Computed values

Within r2SCAN, In4SbSe3 (space group I4/mmm) (-0.5% biaxial strain in the (001) plane) is found to have a volume of 25.7 Å³/atom.

C12O12Ru4S4 (space group I-43m) (at 3 GPa) was studied in DD-r²SCANH, where its theoretical band gap equals 4.45 eV.

Within r2SCAN, CaCd<sub>2</sub>AsSb (space group P3m1, trigonal) (remark: without LO-TO splitting) is found to have a highest zone-center phonon of 176 cm-1.

YAg<sub>2</sub>Ga<sub>2</sub> (space group I4/mmm, tetragonal) (at a pressure of 5 GPa) was studied in PBEsol, where its density of states within about 0.2 eV of the Fermi level equals 0.520 states/eV per atom.

CrPt2 (space group Immm) was studied in PBEsol (remark: not the ground state; doubtful), where its transverse speed of sound in a polycrystal equals 2.926 km/s and its elastic Debye temperature equals 405.3 K.

Within LDA, CrSI (space group Pmmn) is found to have a volume of 23.6 Å³/atom.

Be<sub>2</sub>Si<sub>2</sub>P<sub>3</sub>As (space group P1, triclinic) (P1 configuration, 58% heteroatomic pairs) was studied in PBEsol+D3(BJ) (remark: doubtful: it includes the strain energy of another functional's geometry), where its energy relative to the C2 order equals 38.37 meV/atom.

Within vdW-DF-C09, LaAuSbBi (space group Pmm2, orthorhombic) is found to have a theoretical band gap of 0.00 eV.